DFT results

| compound | space group | theory | remark | E$_{mix}$ (ref. PdSe$_2$ and PdS$_2$, both Pa-3) [meV per atom] |
|---|---|---|---|---|
| cubic PdSeS | P2$_1$3 | MACE-MPA-0 (machine-learned potential) | doubtful: the cell and its end members may not have kept one structure | 22.61 |
| rhombohedral Pd$_4$Se$_5$S$_3$ | R3 | r²SCAN | doubtful: the cell and its end members may not have kept one structure | 20.07 |